formula; space group; theory; density of states within about 0.4 eV of the Fermi level [states/eV per atom]; spin polarisation near the Fermi level [%]; largest spin moment on one atom [μB]
Fe8Co4PbGe3; P-43m; AM05; 0.812; -23.33; 2.711